DFT results

| Crystal | Case | Functional | Remark | d_O-Ir [Å] | r(O_surf–Nb_ads) [Å] |
|---|---|---|---|---|---|
| Ir(111) with a quarter monolayer of O adsorbed at fcc hollows in a (2×2) pattern | surface O atom (bonded to Ir, and to Nb of the adsorbate; 0.9 Å above the adsorbate-free surface's top heavy atom) beside reacted NbCl5 (split into Cl4Nb (on Ir and O) and Cl (on Ir)), θ = 0.98 nm⁻² | r²SCAN+rVV10 | other products may be lower | 2.07 | 1.78 |